Calculated properties

crystal & symmetry & case & method & remark & result \\
\hline
IrAl2 & P4/mmm & +1% uniaxial strain along [110] & RPBE & without LO-TO splitting & highest phonon wavenumber at q = 0 (without LO–TO splitting) 362 cm^-1 \\
hafnium tantalum carbide (HfTaC$_{2}$) & P4/mmm, No. 123 & - & LDA & - & calculated VBM–CBM gap 0.00 eV \\